{"formula": "Mo", "sg": "Im-3m, #229", "case": "[001] step on the (110) surface, obtained from the unreconstructed stepped (310) surface with single-layer steps and 4.4 Å terraces", "xc": "r2SCAN+rVV10 on rescaled PBEsol geometries", "remark": "such dipoles came out smaller than the few measured ones", "step dipole moment per repeat unit (positive when it reduces the work function) [D]": 0.303}